{"formula": "KAuSe", "sg": "Cmcm", "case": "Hg substituting for Au, 1 in 8", "xc": "B3LYP", "calculated energy gap between occupied and unoccupied states [eV]": 1.117, "total magnetic moment per cell [μ_B]": 1, "maximum atom-resolved spin moment [μ_B]": 0.205}
{"formula": "ordered WS0.5Se1.5", "sg": "Imm2, No. 44", "case": "neutral W_i, supercell of 24 atoms", "xc": "vdW-DF", "calculated energy gap between occupied and unoccupied states [eV]": 0.000}
{"formula": "In3P2As", "sg": "Pmm2, No. 25", "case": "neutral V_P (site 1 of 3), supercell of 24 atoms", "xc": "HSE03", "remark": "doubtful: a hybrid seldom loses a moment, so this one has probably kept a false state from its start", "calculated energy gap between occupied and unoccupied states [eV]": 0.000, "total magnetic moment per cell [μ_B]": 0.000, "maximum atom-resolved spin moment [μ_B]": 0.000}
{"formula": "KH3Cu2P2O8F2", "sg": "C2/m, No. 12", "xc": "DD-RSH-CAM", "calculated energy gap between occupied and unoccupied states [eV]": 8.199, "maximum atom-resolved spin moment [μ_B]": 0.890}
{"formula": "ordered MoS0.5Te1.5", "sg": "P-6m2, No. 187", "case": "neutral Mo_Te (site 1 of 3), supercell of 48 atoms", "xc": "LDA", "remark": "doubtful: the moment doesn't fit the electron count, so bands are partly filled on this k-mesh", "calculated energy gap between occupied and unoccupied states [eV]": 0.000}
{"formula": "ordered Hg0.625Zn0.375Te", "sg": "P1, No. 1", "case": "As_Te (site 2 of 8), on 1 of 16 sublattice sites", "xc": "SOGGA", "calculated energy gap between occupied and unoccupied states [eV]": 0.000}
{"formula": "Ni5AsTe2", "case": "Bi_As in a sheet, on 1 of 4 sublattice sites", "xc": "HSE06", "calculated energy gap between occupied and unoccupied states [eV]": 0.000}
{"formula": "Zr2TiVS8", "sg": "P-3m1, No. 164", "case": "Cl_S (site 1 of 4), on 1 of 24 sublattice sites", "xc": "HSE06+D3(BJ)", "calculated energy gap between occupied and unoccupied states [eV]": 0.000, "total magnetic moment per cell [μ_B]": 4}